trigonal Ta2TiSe6 in P-31m | optB86b-vdW | net magnetic moment μ 0.0 Bohr magnetons per atom
hexagonal CuIrLi2 in P-6m2 | r2SCAN | electrical resistivity of a square nanowire 8 nm wide at room temperature (r2SCAN) 11.9 micro-ohm cm
rhombohedral TbK2CsCl6 in R3 | PBEsol, for one domain at 0 K | magnitude of the longitudinal piezoelectric coefficient d_33 along c 19.8 pC/N
monoclinic RuAsSe in P2_1/c | r²SCAN+rVV10 | computed E_P at the smallest direct gap 0.02 eV
monoclinic TiPN3 in C2/c | HSE06 | computed band gap 2.4 eV
cubic CuIrZr2 in Fm-3m | PBE | average volume per atom 18 Å3/atom
tetragonal SrLiN in P4/nmm | r²SCAN, of the electrons alone, at long wavelengths | birefringence magnitude 0.130 | refraction index 2.513
cubic PbSr3S4 in Pm-3m | r2SCAN | formation energy -2.0 eV atom⁻¹
monoclinic TeO2 in P2_1/c | r2SCAN | m_h* along the heaviest direction 3.65 m0 | vertical energy spacing from the valence band edge to the next band below 0.34 eV | smallest vertical gap to the next band up among states near the conduction band edge 0.44 eV | smallest energy separation to the next band among states near the valence band maximum 0.18 eV | r²SCAN mean in-plane hole mass 0.99 m0
V2AuC in P63/mmc | phonons alone in r²SCAN, at 300 K | r2SCAN electron mean free path at room temperature 7.5 nm
monoclinic MoO2Cl2 in Cc | r²SCAN+D4 | formation energy -1.7 eV atom⁻¹ [experiment: MoO2Cl2 (phase not stated): formation enthalpy = -732.1 kJ/mol (298 K)]
orthorhombic SnI2Cl6 in Imm2 | rev-vdW-DF2 | ρ_calc 2.82 g/cc | E_compound − E_competing phases 61 meV/atom
KMg2InCl6 in P21/m | HSE06+D3 | formation energy -1.9 eV atom⁻¹
hexagonal Ni3Ti2Ge in P6_3/mmc | r2SCAN | formation energy -0.5 eV atom⁻¹
Al6Si4Sb in R-3c | r²SCAN, for the best-conducting or the mean polarisation | lowest plasmon energy ħω_p (highest-conductivity or averaged polarization) 16.72 eV
CdSnS3 in R-3 | r²SCAN+rVV10 | net magnetic moment μ 0.0 Bohr magnetons per atom
Sr13Sn5Te18 in Cm | r²SCAN+rVV10 | average volume per atom 36 Å3/atom
monoclinic Hg2O in C2/c | r²SCAN, averaged at 300 K | mean hole effective mass m_h* 0.54 m0
triclinic Hg2LiSbF6 in P1 | r2SCAN | average volume per atom 18 Å3/atom
Ni3In2Ga in P6/mmm | r2SCAN | phonon-limited resistivity along the most conductive direction at room temperature 3.07 micro-ohm cm | electrical resistivity anisotropy ratio (max/min) 8.50 | phonon-limited resistivity at 77 K from the Ziman formula (r2SCAN) 1.13 micro-ohm cm | temperature coefficient of the phonon-limited resistivity at room temperature in r2SCAN 0.36 % per K | Drude relaxation time at room temperature (r2SCAN) 24.3 fs | unscreened plasma frequency ω_p from the r²SCAN functional 5.19 eV
orthorhombic ZrSiSb in Pnma | r2SCAN | ρ_calc 6.48 g/cc | E_compound − E_competing phases 59 meV/atom | E_coh 4.90 eV atom⁻¹ | density of states at the Fermi level 0.37 per eV per atom
monoclinic Ga3Cu3Se4S2 in C2 | HSE06 | computed band gap 1.5 eV
PdAuBe in P4mm | r2SCAN | net magnetic moment μ 0.0 Bohr magnetons per atom
trigonal ZnMgCaN2 in P3m1 | r2SCAN | net magnetic moment μ 0.0 Bohr magnetons per atom